crystal & symmetry & case & functional & mean atomic volume [Å³/atom] \\
\hline
InGa₃AlSb₅ & Imm2 & ε_biax = -2.4% in the (001) plane & PBE+D4 & 29.5 \\